With DFT (r2SCAN), we obtain for BaNi5As2 (space group Immm) an As 4p orbital occupancy per atom of 4.0 and a centre of gravity of the occupied As 4p states with respect to the Fermi energy of -4.73 eV.